DFT results

Formula & Case & Theory & ¹³C isotropic hyperfine parameter a$_{iso}$ [MHz] & b(¹³C) (where A∥ = a + 2b) [MHz] & Local spin population from Voronoi analysis [electrons] & PAW-sphere s spin population of the atom [electrons] & N$_{p}$↑ − N$_{p}$↓ in the atom's PAW sphere [electrons] \\
\hline
4H-CSi & defect pair of a substitutional vanadium impurity at the silicon site and hydrogen at an interstitial site, 4H polytype, charge +1, spin 1/2, on the quasi-cubic site of Si, about C1 symmetry, nucleus: C with 3 Si at 1.86 Å and 1 V at 1.98 Å, 1.98 Å from the atom with the most spin & HSE06 hybrid DFT & -12.5 & 3.93 & 0.021 & -0.002 & 0.004 \\
diamond (C) & beryllium-vacancy complex, charge -3, spin 1/2, about Cs symmetry, nucleus: C with 4 C at 1.54 to 1.55 Å, 2.47 Å from the atom with the most spin, mean of 4 alike & HSE06 hybrid DFT & 18.0 & 2.50 & 0.019 & 0.003 & 0.012 \\